Rh2Pt (Pnma), (100) surface, 10.8 Å film
functional: hybrid DFT (HSE06)
remark: doubtful: it includes the strain energy of another functional's geometry
E$_{surf}$: 2.32 J/m²

TlGaSe2 (I4/mcm), (100) surface, 15.9 Å film
functional: MS1
remark: doubtful: it includes the strain energy of another functional's geometry
E$_{surf}$: 0.14 J/m²

Sc$_{2}$TiAs$_{3}$(110) surface (I4/mmm, no. 139), 10.6 Å thick layer
functional: LDA (VWN)
remark: doubtful: it includes the strain energy of another functional's geometry
E$_{surf}$: 0.83 J/m²

Cu3Si (P63/mmc), (0001) surface, 10.2 Å film
functional: BEEF-vdW
remark: doubtful: it includes the strain energy of another functional's geometry
E$_{surf}$: 1.02 J/m²

CsRb$_{4}$I$_{5}$(100) surface (Immm, no. 71), 7.8 Å thick layer
functional: DFT (r2SCAN)
E$_{surf}$: 0.19 J/m²

CdZn$_{2}$O$_{3}$(010) surface (Cc, no. 9), 15.1 Å thick layer
functional: HISS
remark: doubtful: it includes the strain energy of another functional's geometry
E$_{surf}$: 0.99 J/m²

Ag3MnF7 (Cm), (010) surface, 7.1 Å film
functional: DFT-PBEsol
E$_{surf}$: 0.28 J/m²

HfZr$_{3}$N$_{4}$(110) surface (P4/mmm, no. 123), 9.1 Å thick layer
functional: r2SCAN+SOC
remark: doubtful: it includes the strain energy of another functional's geometry
E$_{surf}$: 1.62 J/m²

BaTiF6 (R-3m), (11-20) surface, 14.8 Å film
functional: DFT-PBEsol
E$_{surf}$: 0.18 J/m²

HfRhPdSn(110) surface (F$\bar{4}$3m, no. 216), 9.2 Å thick layer
functional: r2SCAN+SOC
remark: doubtful: it includes the strain energy of another functional's geometry
E$_{surf}$: 1.36 J/m²

RbO$_{2}$F$_{2}$(010) surface (C2/m, no. 12), 6.6 Å thick layer
functional: DFT-PBEsol
E$_{surf}$: 0.07 J/m²

Hg$_{3}$Zn$_{2}$Te$_{5}$(100) surface (I$\bar{4}$m2, no. 119), 4.5 Å thick layer
functional: DFT (r2SCAN)
E$_{surf}$: 0.17 J/m²